{"formula": "MgHPO3·6H2O", "sg": "R3", "xc": "r2SCAN+rVV10", "shortest H–O bond length [angstrom]": 0.98, "shortest H–P bond length [angstrom]": 1.40, "shortest P–O bond length [angstrom]": 1.53, "shortest Mg–O bond length [angstrom]": 2.05}
{"formula": "C32H34N4O10", "sg": "#2", "xc": "r2SCAN+rVV10", "shortest H–O bond length [angstrom]": 0.98, "shortest C–H bond length [angstrom]": 1.08, "shortest C–O bond length [angstrom]": 1.21, "shortest C–N bond length [angstrom]": 1.33, "closest C–C contact distance [angstrom]": 1.38}
{"formula": "TiZn7", "sg": "Fm-3m", "xc": "DFT-r2SCAN", "shortest Ti–Zn bond length [angstrom]": 2.75, "closest Zn–Zn contact distance [angstrom]": 2.75}
{"formula": "Hf3CoNi2Al3", "sg": "#189", "xc": "DFT-r2SCAN", "shortest Co–Al bond length [angstrom]": 2.42, "shortest Ni–Al bond length [angstrom]": 2.59, "shortest Hf–Ni bond length [angstrom]": 2.69}
{"formula": "Pd4As", "sg": "#114", "xc": "DFT-r2SCAN", "shortest Pd–As bond length [angstrom]": 2.47}
{"formula": "K3Ru2O6", "sg": "#146", "xc": "DFT-r2SCAN", "shortest Ru–O bond length [angstrom]": 1.95, "shortest K–O bond length [angstrom]": 2.60}
{"formula": "Ce3NiPt2Pb2Sn", "sg": "#38", "xc": "DFT-r2SCAN", "shortest Ni–Sn bond length [angstrom]": 2.67, "shortest Ni–Pb bond length [angstrom]": 2.82, "shortest Pt–Sn bond length [angstrom]": 2.90, "shortest Ce–Pt bond length [angstrom]": 3.04}
{"formula": "Mn6Fe2Co", "sg": "P21/m", "xc": "DFT-r2SCAN", "shortest Mn–Co bond length [angstrom]": 2.49, "closest Mn–Mn contact distance [angstrom]": 2.55, "closest Fe–Fe contact distance [angstrom]": 2.56}
{"formula": "Y4Pd3Ga16", "sg": "P4/mmm", "xc": "DFT-r2SCAN", "shortest Pd–Ga bond length [angstrom]": 2.54, "closest Ga–Ga contact distance [angstrom]": 2.58, "shortest Y–Ga bond length [angstrom]": 3.00}
{"formula": "K2MgPt2O6", "sg": "#12", "xc": "DFT-r2SCAN", "shortest Pt–O bond length [angstrom]": 2.04, "shortest Mg–O bond length [angstrom]": 2.09, "shortest K–O bond length [angstrom]": 2.68}
{"formula": "ScMnFe2C", "sg": "#123", "xc": "DFT-r2SCAN", "shortest Fe–C bond length [angstrom]": 1.99, "shortest Mn–C bond length [angstrom]": 2.01, "shortest Sc–Mn bond length [angstrom]": 2.82}
{"formula": "MgNi6Zn5", "sg": "#71", "xc": "DFT-r2SCAN", "shortest Ni–Zn bond length [angstrom]": 2.45, "shortest Mg–Ni bond length [angstrom]": 2.55}
{"formula": "Cu2Fe3V(PO4)6", "sg": "#1", "xc": "r2SCAN+U", "shortest P–O bond length [angstrom]": 1.50, "shortest V–O bond length [angstrom]": 1.79, "shortest Fe–O bond length [angstrom]": 1.90, "shortest Cu–O bond length [angstrom]": 1.99}
{"formula": "VTe4At", "sg": "#2", "xc": "r2SCAN+rVV10", "closest Te–Te contact distance [angstrom]": 2.70, "shortest V–Te bond length [angstrom]": 2.73, "shortest Te–At bond length [angstrom]": 3.38}
{"formula": "LiPrGe", "sg": "#189", "xc": "DFT-r2SCAN", "shortest Li–Ge bond length [angstrom]": 2.78, "shortest Pr–Ge bond length [angstrom]": 3.08}
{"formula": "Ag2PdAuCl8", "sg": "P-1", "xc": "r2SCAN+rVV10", "shortest Pd–Cl bond length [angstrom]": 2.30, "shortest Au–Cl bond length [angstrom]": 2.31, "shortest Ag–Cl bond length [angstrom]": 2.53}